LDA run on Ge₄S₃Se₄Te (space group #156) (remark: doubtful: it includes the strain energy of another functional's geometry) finished: ΔEf = -0.18 eV/atom
PBE+D2 run on Co2AgPd (space group P-6m2), 1 + 1 superlattice finished: ΔEf = 0.30 eV/atom
GGA-PBE run on AlZrHfAsTe₂ (space group #25), superlattice period 1 + 1 finished: ΔEf = -0.78 eV/atom
GGA-PBEsol run on Ni₂PtCoFe₂Pd₂ (space group #47), superlattice period 1 + 1 (remark: doubtful: it includes the strain energy of another functional's geometry) finished: ΔEf = -0.06 eV/atom
WC run on GeSiCSn (space group #156) (remark: doubtful: it includes the strain energy of another functional's geometry) finished: ΔEf = 0.39 eV/atom
AM05 run on Zr₂TaNbN₄ (zirconium tantalum niobium nitride) (space group #8), superlattice period 1 + 1 finished: ΔEf = -1.73 eV/atom
GGA-PBEsol run on TaPbS2 (space group P63/mmc) finished: ΔEf = -0.96 eV/atom
GGA-PBEsol run on TiSiN2O (space group Cc) finished: ΔEf = -1.79 eV/atom
r²SCAN+D3(BJ) run on Sb2SeTe2, sheet (remark: doubtful: it includes the strain energy of another functional's geometry) finished: ΔEf = -0.09 eV/atom
SCAN run on PtPdGe₂ (platinum palladium germanide) (space group #26) (remark: doubtful: it includes the strain energy of another functional's geometry) finished: ΔEf = -0.56 eV/atom
PET-OMat-S (machine-learned potential) run on ZnCdSeTe (space group #160) finished: ΔEf = -0.56 eV/atom
PW91 run on Ag₅CuIn₂ intermetallic (space group #25) (remark: doubtful: it includes the strain energy of another functional's geometry) finished: ΔEf = -0.01 eV/atom